Calculated properties

r2SCAN, at 0 K, by one route predicts that SrThO3 (strontium thorate) (R3c) has a spontaneous polarisation of 36.6 μC/cm².